Crystal & Space group & Case & Method & Remark & Result & lab value \\
\hline
trigonal Ni3Zn2Si & P-3m1, no. 164 & - & DFT (r2SCAN) & - & atomic volume 11.3 A^3/atom & - \\
orthorhombic RbTe & Pbam, no. 55 & - & DFT (r2SCAN) & - & ρ_calc 4.39 g/cc; E_compound − E_competing phases -17 meV per atom; energy of cohesion 2.53 eV atom⁻¹ & - \\
tetragonal BaAgAl2Sn & P4/nmm, no. 129 & - & r2SCAN+rVV10 & - & net magnetic moment μ 0.00 μ_B/atom & - \\
orthorhombic GaReCl8 & Cmcm, no. 63 & - & r2SCAN+rVV10 & - & atomic volume 25.9 A^3/atom & - \\
fluorite-type BaBr2 & - & - & r2SCAN+rVV10 & - & enthalpy of formation -2.53 eV atom⁻¹ & BaBr2 (Pnma): formation enthalpy -2.616 eV/atom (298 K) \\
LaRh(BO3)2 & R-3 & - & r2SCAN+rVV10 & - & net magnetic moment μ 0.00 μ_B/atom & - \\
orthorhombic LiMnCrO4 & Imma, no. 74 & - & DFT (r2SCAN) & - & ρ_calc 4.34 g/cc; E_compound − E_competing phases -32 meV per atom; energy of cohesion 5.12 eV atom⁻¹ & - \\
Cs2HfI6 & Fm-3m & - & DD-r2SCANH with spin-orbit coupling & - & DD-r2SCANH minimum direct gap minus fundamental gap 0.00 eV & - \\
CuVO3 & P21/m & - & DFT (r2SCAN) & - & enthalpy of formation -1.87 eV atom⁻¹ & - \\
Ti4NbMoAl2 & I4/mmm & (001) surface & DFT (r2SCAN) & - & surface energy γ 2.22 J m⁻² & - \\
tetragonal NpTe2 & P4/nmm, no. 129 & - & r2SCAN+rVV10 & - & net magnetic moment μ 1.33 μ_B/atom & - \\
LuFe2Co & R-3m & - & DFT (r2SCAN) & - & atomic volume 14.8 A^3/atom & - \\
cubic Na3GdO3 & I4_132, no. 214 & - & DFT (r2SCAN) & - & atomic volume 16.0 A^3/atom & - \\
rhombohedral K4HgP2 & R-3m, no. 166 & - & r2SCAN+D3 & - & ρ_calc 2.86 g/cc; E_compound − E_competing phases -52 meV per atom & - \\
cubic Ti2VAl & Fm-3m, no. 225 & - & DFT (r2SCAN) & - & enthalpy of formation -0.27 eV atom⁻¹ & - \\
KCuVS3 & Cmcm & - & DFT (r2SCAN) & - & max. atomic moment 1.42 Bohr magnetons; volume magnetization μ_0M 0.11 T; absolute value of the spin polarization at E_F 75 %; E(lowest non-FM order) − E(FM) 2 meV per magnetic atom & - \\
rhombohedral Li5Cu2Al & R-3m, no. 166 & - & DFT-PBE & - & net magnetic moment μ 0.00 μ_B/atom & - \\
vacancy-ordered double perovskite Cs2TeBr6 & Fm-3m & - & r2SCAN+rVV10 & - & enthalpy of formation -1.25 eV atom⁻¹ & - \\
orthorhombic Np3Ir2Ga9 & Immm, no. 71 & - & DFT (r2SCAN) & - & enthalpy of formation -0.57 eV atom⁻¹ & - \\
tetragonal Mg5O4Te & P4/nmm, no. 129 & - & r2SCAN+rVV10 & - & ρ_calc 3.85 g/cc; E_compound − E_competing phases 205 meV per atom; energy of cohesion 4.72 eV atom⁻¹ & - \\
tetragonal CaPt2P2 & I4/mmm, no. 139 & - & r2SCAN+rVV10 & - & atomic volume 16.8 A^3/atom & - \\
tetragonal Li2NiGa4 & P4/mmm, no. 123 & element: Li & DFT (r2SCAN) & - & average binding energy of interstitial Li 0.51 eV atom⁻¹; average Li intercalation voltage 0.51 V; volume expansion upon Li insertion 6.5 %; energy above competing phases after full Li insertion 68 meV per atom; abs(ΔV)/number of Li atoms inserted 6.9 Å³ & - \\
hexagonal CsLuO2 & P6_3/mmc, no. 194 & - & r2SCANh & - & atomic volume 17.6 A^3/atom & - \\
RbPdAuCl4 & P-1 & - & DFT (r2SCAN) & - & net magnetic moment μ 0.00 μ_B/atom & - \\
monoclinic Mn2FeO6 & P2, no. 3 & - & r2SCAN+U & - & ρ_calc 5.18 g/cc; E_compound − E_competing phases 84 meV per atom & - \\
RbBi2F7 & C2 & - & hybrid DFT (HSE06) & - & net magnetic moment μ 0.00 μ_B/atom & - \\
URuGa & P-62m & no spin & DFT (r2SCAN) & - & atomic volume 17.9 A^3/atom & - \\
LiCr3TeO8 & R3m & - & r2SCAN+U & the magnetic order is undecided & max. atomic moment 2.38 Bohr magnetons; volume magnetization μ_0M 0.24 T; E(lowest non-FM order) − E(FM) -16 meV per magnetic atom & - \\
monoclinic ordered Mg0.75Zn0.25Se & Pm, no. 6 & - & HSEsol & - & atomic volume 25.0 A^3/atom & - \\
CaMn4Pd3O12 & Im-3 & - & DFT-PBE & - & atomic volume 10.0 A^3/atom & - \\
LiAgBe4 & F-43m & - & DFT (r2SCAN) & - & net magnetic moment μ 0.00 μ_B/atom & - \\
K2GeBr6 & Fm-3m & - & r2SCAN+rVV10 & - & ρ_calc 3.88 g/cc; E_compound − E_competing phases 39 meV per atom; energy of cohesion 2.86 eV atom⁻¹ & - \\